Computed values

compound	space group	system	functional	remark	surface energy [J/m2]
Al4Nb2La(100)	I4/mmm	7.0 Å thick film	HSE03	doubtful: it includes the strain energy of another functional's geometry	1.65
Zn6HfSc2(10-10)	P6/mmm	6.4 Å thick film	DFT-HSE06	doubtful: it includes the strain energy of another functional's geometry	1.54
NiMnP(100)	P4/nmm	8.4 Å thick film	DFT-HSE06	doubtful: it includes the strain energy of another functional's geometry	1.33
niobium gallium carbide MAX phase(11-20)	-	4.7 Å thick film	DFT-HSE06	doubtful: it includes the strain energy of another functional's geometry	2.56
NbTi(110)	I4/mmm	14.7 Å thick film	DFT-HSE06	doubtful: it includes the strain energy of another functional's geometry	1.98
MoYN3(001)	C2/c	11.5 Å thick film	N12	doubtful: it includes the strain energy of another functional's geometry	1.44
Ti5Sb3(101)	I4/mcm	12.0 Å thick film	MS-B86bl	doubtful: it includes the strain energy of another functional's geometry	0.99
Ni3Ti5(110)	P4/mmm	6.3 Å thick film	DFT-r2SCAN	-	2.02
GaRu2W(110)	P4/mmm	8.4 Å thick film	optB88-vdW	doubtful: it includes the strain energy of another functional's geometry	2.22
CuRuNb(110)	I4mm	9.1 Å thick film	DFT-r2SCAN	-	2.17
Al3CuNi3(11-20)	R3m	6.7 Å thick film	DFT-r2SCAN	doubtful: it includes the strain energy of another functional's geometry	1.52
AlZn3Ca(100)	I4mm	4.2 Å thick film	SOGGA	doubtful: it includes the strain energy of another functional's geometry	1.06
CuPt2(001)	Cmcm	9.7 Å thick film	DFT-r2SCAN	-	2.09
Pt5Rh(110)	P4/mmm	3.9 Å thick film	PET-MAD-S 1.6 (machine-learned potential)	-	2.19
AuAsO3	C2/m	(100) surface, 4.8 Å film	DFT-PBEsol	-	0.48
Rh2SrAs2(001)	P2_1/c	16.7 Å thick film	DFT-PBEsol	-	1.04
NiRhY4(010)	C2/c	13.1 Å thick film	r²SCAN+rVV10	-	1.04
Cu3Ag(11-20)	R-3m	5.3 Å thick film	AM05	doubtful: it includes the strain energy of another functional's geometry	1.72
NiPtFe2(100)	I-4m2	7.3 Å thick film	DFT-r2SCAN	doubtful: it includes the strain energy of another functional's geometry	2.31
W2VSi6(110)	I4/mmm	4.5 Å thick film	r²SCAN+SOC	-	2.26
AgYS2(100)	C2	13.3 Å thick film	DFT-HSE06	-	0.51
Al4AuSc5(110)	P4/mmm	4.8 Å thick film	DFT-r2SCAN	-	1.32
Cu4Si(110)	I4/m	7.9 Å thick film	rev-vdW-DF2	doubtful: it includes the strain energy of another functional's geometry	1.80
AlPd2Zr2Sb(110)	I-42d	6.6 Å thick film	DFT-PBEsol	-	1.84